formula  symmetry  case  theory  remark  result  measured
cubic ZnPtNiMg  F-43m  -  DFT-r2SCAN  -  D_calc 10.43 g/cc; ⟨dNN⟩ 2.609 Å; unit-cell parameter a 6.024 Å; average distance from the Ni site to its 8 nearest neighbors 2.609 Å  -
monoclinic BaAsH  P21/m  -  rSCAN  -  theoretical Eg^dir 0.904 eV  -
trigonal Ge5Si2C  P3m1  -0.75% uniaxial strain along [11-20]  DFT-r2SCAN  -  density of states within about 0.2 eV of the Fermi energy 0.062 states/eV per atom; E(ε) − E(0) 0.488 meV per atom; uniaxial tensile stress (negative in compression) -1.091 GPa  -
monoclinic AlCu2Pt  P2/m  -  DFT-PBEsol  -  formation enthalpy -0.42 eV/atom  -
tetragonal LaSr2Ba  P4/mmm  -  MS1  -  mean atomic volume 53.6 Å3/atom  -
trigonal ordered Cd0.125Hg0.125Zn0.75Se  P3m1  -  AK13  -  theoretical Eg^dir 1.488 eV  -
trigonal ordered Sn0.125Ge0.75Si0.125  P3m1  at 0.5 GPa  DFT-PBEsol  -  mean atomic volume 23.7 Å3/atom  -
BaZnSi3  I4mm  on the lattice of BaZnAl3  DFT (LDA)  -  density of states within about 0.2 eV of the Fermi energy 0.451 states/eV per atom  -
rhombohedral ordered Ba0.5Sr0.5HfO3  R3  +2.25% shear strain between [0001] and [11-20]  PET-OMAD-S (machine-learned potential)  -  E(ε) − E(0) 1.177 meV per atom; σ_shear 1.075 GPa  -
tetragonal InWHf2  P4/mmm  -  DFT-HSE06  -  second-order elastic constant C13 102.2 GPa; second-order elastic constant C33 174.1 GPa; second-order elastic constant C44 74.79 GPa; Poisson's ratio (Voigt–Reuss–Hill average) 0.290; longitudinal acoustic velocity (polycrystalline average) 4.102 km s⁻¹; polycrystalline shear wave velocity 2.230 km s⁻¹  -
Ga  Cmcm  at 12 GPa  DFT-r2SCAN  -  min. optical phonon freq. at Γ (imag. as negative) 61.89 cm-1  -
tetragonal Sc2Rb2F4Br3Cl  I4mm  -4.5% biaxial strain in the (001) plane  DFT-PBEsol  -  E(ε) − E(0) 44.95 meV per atom; mean in-plane normal stress in the tension-positive convention -7.181 GPa  -
trigonal Mn2ZrO6  P-31m  at 7.5 GPa  r²SCAN+rVV10  not the ground state  net magnetic moment μ 0.67 μ_B/atom  -
monoclinic Zn2MgGe3As6  C2  on the lattice of Zn2CdGe3As6  optPBE-vdW  -  density of states within about 0.4 eV of the Fermi energy 0.165 states/eV per atom  -
hexagonal Pb4GaZnCo6  P6/mmm  -  DFT (LDA)  doubtful  net magnetic moment μ 0.29 μ_B/atom  -
orthorhombic Ag2CsF3  Immm  -  DFT-HSE06  -  formation enthalpy -1.63 eV/atom  -
Ti3AlC  Pm-3m  -  DFT-r2SCAN  -  density of states within about 0.2 eV of the Fermi energy 0.573 states/eV per atom  -
hexagonal Ga2Al3ZnCa3  P-62m  -  DFT-r2SCAN  -  D_calc 3.534 g/cc; ⟨dNN⟩ 2.839 Å; unit-cell parameter a 7.145 Å; c 4.315 Å; average distance from the Ga site to its 9 nearest neighbors 2.955 Å  -
triclinic ZnSiO3 (zinc metasilicate)  P-1  -  MACE-MPA-0 (machine-learned potential)  -  formation enthalpy -2.27 eV/atom  ZnSiO3 (phase not stated): formation enthalpy -294.6 kcal/mol (298 K)
triclinic CdKSbBr3Cl3  P1  -  SCAN+rVV10  doubtful  harmonic mean of the directional hole effective masses 2.286 m_e  -
trigonal Ba2H2O2ClBr  P3m1  -  PET-MAD-S 1.6 (machine-learned potential)  -  mean atomic volume 22.9 Å3/atom  -
SrB2C2  I4/mcm  -  DFT-r2SCAN  -  bulk modulus B0 135 GPa  -
monoclinic CdMg5O6  P2/m  -  DFT-r2SCAN  -  formation enthalpy -2.68 eV/atom  -
monoclinic ordered Mg0.25Zn0.5Cd0.25Te  Pm  -  PET-OMat-S (machine-learned potential)  -  polycrystalline shear wave velocity 1.796 km s⁻¹; Debye temperature from elastic wave velocities 187.6 K  -
tetragonal SnAgPd2  P4/mmm  on the lattice of Au2AgSn  DFT-r2SCAN  doubtful  mean Fermi speed 7.345 10⁵ m/s  -
rhombohedral TaO (tantalum monoxide)  R-3m  at 16 GPa  DFT-r2SCAN  without LO-TO splitting  highest phonon wavenumber at q = 0 (without LO–TO splitting) 426 cm-1  -
trigonal GaB2P2Sb  P3m1  -  DFT-PBEsol  -  bulk modulus B0 109 GPa  -
tetragonal Ir2Zr2La  I4/mmm  -  optB88-vdW  -  density of states within about 0.2 eV of the Fermi energy 0.766 states/eV per atom  -
trigonal ZnSn2SSe2  P3m1  -  PET-MAD-S 1.6 (machine-learned potential)  without LO-TO splitting  highest phonon wavenumber at q = 0 (without LO–TO splitting) 310 cm-1  -
hexagonal Sr2NCl (strontium nitride chloride)  P63/mmc  -  DFT-r2SCAN  without LO-TO splitting  highest phonon wavenumber at q = 0 (without LO–TO splitting) 453 cm-1  -
NaCsSeO4  I-4  -  DFT-PBEsol  -  min. optical phonon freq. at Γ (imag. as negative) -25.93 cm-1; average high-frequency dielectric constant 2.170; orientationally averaged refractive index in the long-wavelength limit 1.473; birefringence Δn (ne − no) -0.007  -
BaCa3O4  Cmmm  -  DFT-HSE06  -  theoretical electronic band gap 4.28 eV  -